Task: estimate the HSE06 result for MgTiTa2O8 in P2.
Answer: calculated E_g 4.44 eV

As measured, SnO2 (P42/mnm) has a band gap of 3.6 eV (bulk).
Q: What does PBEsol give for SnO2 in I4/m?
A: The calculated E_g is 1.87 eV.